{"formula": "Pd3Se2", "sg": "R3, No. 146", "case": "S substituting for Se, 1 out of 14", "xc": "r2SCAN", "energy of substitution [eV]": 0.09}
{"formula": "Ti2CuAl3(10-10)", "sg": "P63/mmc, No. 194", "case": "t_film = 8.9 Å", "xc": "r2SCAN", "nearest-neighbor distance averaged over all atoms [angstrom]": 2.587, "z_max − z_min of the slab's atomic positions [angstrom]": 7.732, "minimum nearest-neighbour distance [angstrom]": 2.451}
{"formula": "YRh3P(100)", "sg": "I4mm, No. 107", "case": "t_film = 5.9 Å", "xc": "r2SCAN+SOC", "DOS within ~0.2 eV of EF [states/eV per atom]": 0.578}
{"formula": "NbRh3(111)", "sg": "Pm-3m, No. 221", "case": "t_film = 8.9 Å", "xc": "LDA", "remark": "doubtful: it includes the strain energy of another functional's geometry", "surface energy per unit area [J/m²]": 2.79}
{"formula": "Au7In6Sb2(10-10)", "sg": "P-3m1, No. 164", "case": "t_film = 7.9 Å", "xc": "PBEsol", "DOS within ~0.2 eV of EF [states/eV per atom]": 0.309}
{"formula": "Rh4PtGa5(110)", "sg": "P4/mmm, No. 123", "case": "t_film = 4.1 Å", "xc": "r2SCAN", "nearest-neighbor distance averaged over all atoms [angstrom]": 2.598, "z_max − z_min of the slab's atomic positions [angstrom]": 2.276, "minimum nearest-neighbour distance [angstrom]": 2.581}
{"formula": "Sn4S3Se4Te", "sg": "R3m, No. 160", "case": "neutral Te antisite on the Sn site (next to 3 S and 3 Se), 24-atom supercell, referenced to the pure elements", "xc": "optB88-vdW", "remark": "doubtful: it includes the strain energy of another functional's geometry", "energy of formation [eV]": 1.27}
{"formula": "TaNbO5", "sg": "Cc, No. 9", "case": "neutral H interstitial, supercell of 28 atoms", "xc": "PBEsol", "cell spin magnetic moment [μB]": 1, "max. atomic spin moment ms [μB]": 0.261}
{"formula": "BaCa2MgSnSiO8", "sg": "P3, No. 143", "xc": "r2SCAN", "remark": "doubtful", "harmonic mean of the directional hole effective masses [m_0]": 2.740}
{"formula": "Mg2AgInSe4", "sg": "Cm", "case": "(010) surface, 4.3 Å film", "xc": "HISS", "CBM depth below vacuum [eV]": 3.49}
{"formula": "Bi2SSe2", "sg": "R3m, No. 160", "case": "atomically thin sheet, thickness of 2 layers", "xc": "LDA", "calculated min. direct gap [eV]": 0.489}
{"formula": "Mg4Ag3Al", "sg": "P4/mmm, No. 123", "xc": "HSE06", "cell volume per atom [Å3/atom]": 18.6}
{"formula": "hexagonal perovskite BaNiO3", "case": "Lu substituting for Ba, 1 out of 6", "xc": "r2SCAN+rVV10", "remark": "doubtful: it includes the strain energy of another functional's geometry", "energy of substitution [eV]": -0.38}
{"formula": "IrAsTe", "sg": "P21/c, No. 14", "case": "neutral As antisite on the Te site, 24-atom supercell, referenced to the pure elements", "xc": "PET-OMat-S (machine-learned potential)", "energy of formation [eV]": 0.17}
{"formula": "Co2NiAg", "sg": "I4/mmm, No. 139", "xc": "r2SCAN", "remark": "without LO-TO splitting", "ω_max(Γ) [1/cm]": 265}
{"formula": "MoCo5(10-10)", "sg": "P-62m, No. 189", "case": "t_film = 7.5 Å", "xc": "r2SCAN+SOC", "surface energy per unit area [J/m²]": 2.59}
{"formula": "CaAuZn3", "sg": "C2/c, No. 15", "xc": "SG4", "DOS within ~0.4 eV of EF [states/eV per atom]": 0.442}
{"formula": "Pd12CuSn3", "sg": "P4/mmm", "case": "Ge substituting for Sn (site 1 of 2), 1 in 6", "xc": "r2SCAN+SOC", "DOS within ~0.4 eV of EF [states/eV per atom]": 0.613}
{"formula": "ZrInSn(001)", "sg": "Cmcm, No. 63", "case": "t_film = 10.4 Å", "xc": "r2SCAN", "electron work function [eV]": 4.10}
{"formula": "Sc4Hf5ZrCo4", "sg": "P1, No. 1", "xc": "HSE12", "DOS within ~0.4 eV of EF [states/eV per atom]": 0.707}
{"formula": "V4CrCo(110)", "sg": "P4/mmm, No. 123", "case": "t_film = 4.1 Å", "xc": "LDA", "calculated band gap [eV]": 0.00}
{"formula": "ZrNi2Ge3", "sg": "I4/mmm, No. 139", "case": "Si substituting for Ge (7-fold site), 1 out of 12", "xc": "LDA", "remark": "doubtful: it includes the strain energy of another functional's geometry", "energy of substitution [eV]": -0.37}
{"formula": "Ca3SbBr3", "sg": "Pm-3m, No. 221", "xc": "PBEsol", "electron band mass [m_0]": 0.37}
{"formula": "In3NAsSb(010)", "sg": "Cm, No. 8", "case": "t_film = 8.2 Å", "xc": "r2SCAN", "surface energy per unit area [J/m²]": 0.44}
{"formula": "RhMn3Te8", "sg": "R-3m, No. 166", "case": "atomically thin sheet, thickness of 2 layers", "xc": "PBEsol", "electron work function [eV]": 4.92}
{"formula": "Pd3AuZn4(110)", "sg": "P4/mmm, No. 123", "case": "t_film = 6.1 Å", "xc": "HSE06", "calculated band gap [eV]": 0.00}
{"formula": "BiGaO3", "sg": "Pnma, No. 62", "case": "neutral Ga antisite on the Bi site, 40-atom supercell, referenced to the pure elements", "xc": "HSE06", "remark": "doubtful: it includes the strain energy of another functional's geometry", "energy of formation [eV]": -0.92}
{"formula": "β-BiI", "case": "neutral I-site vacancy (site 1 of 2), supercell of 24 atoms", "xc": "r2SCAN", "cell spin magnetic moment [μB]": 1, "max. atomic spin moment ms [μB]": 0.152}
{"formula": "Ti2TaRuAl4", "sg": "Pmm2, No. 25", "case": "Mo substituting for Ta, 1 out of 4", "xc": "HSE06", "DOS within ~0.4 eV of EF [states/eV per atom]": 0.467}
{"formula": "Ta3VMn2Os2", "sg": "I4mm, No. 107", "xc": "MACE-MPA-0 (machine-learned potential)", "heat of formation [eV atom⁻¹]": -0.30}
{"formula": "IrCoPtAl(110)", "sg": "P4mm, No. 99", "case": "t_film = 7.8 Å", "xc": "r2SCAN", "DOS within ~0.2 eV of EF [states/eV per atom]": 0.597, "near-EF spin polarization [%]": -45.52, "max. atomic spin moment ms [μB]": 2.204}
{"formula": "Fe2Co3Ni2", "sg": "C2/m", "xc": "MACE-MPA-0 (machine-learned potential)", "cell volume per atom [Å3/atom]": 11.2}